r2SCAN with HSE06 band edges predicts that the Sb<sub>Se</sub> defect in triclinic Mo<sub>2</sub>RuSe<sub>4</sub> [P-1, #2] (crystallographic site 2i, (x, y, z) = (0.12, 0.28, 0.88)) has a (0/-) thermodynamic transition level above the valence band edge of 0.26 eV and a (0/-) thermodynamic transition level below the conduction band edge of 0.66 eV.
DFT-HSE06 predicts that the (110) face of monoclinic TiAg<sub>2</sub>O<sub>3</sub> [C2/c, #15] (Ag-terminated, with O and TiO beneath, from the bulk band edges) has a valence band maximum below the vacuum level of 6.29 eV.
r2SCAN+rVV10 gives the (001) face of monoclinic SnS<sub>2</sub>O<sub>6</sub>F<sub>2</sub> [P2<sub>1</sub>/c, #14] (O-terminated, with O, S, F, O, F and Sn beneath, from the bulk band edges) a valence band maximum below the vacuum level of 8.96 eV.
DD-RSH-CAM predicts that the Y<sub>Si</sub> defect in α-Si<sub>3</sub>N<sub>4</sub> (on the 6c site with fractional coordinates (0.08, 0.51, 0)) has a (0/-) thermodynamic transition level above the valence band edge of 2.13 eV and a (0/-) thermodynamic transition level below the conduction band edge of 5.16 eV.